gaseous HN3, name: hydrazoic acid
functional: PBE0-D3(BJ)//ωB97X-D3(BJ)
remark: not checked against measurements; the ion is at best metastable
vertical detachment energy of the anion: 1.36 eV

gas-phase dissociative electron attachment e⁻ + SiMe3(NHSiMe3) → SiMe3 + NHSiMe3⁻
functional: CCSD(T)//ωB97X-D3(BJ)
remark: not checked against measurements
thermochemical reaction threshold ΔE(0 K): 3.12 eV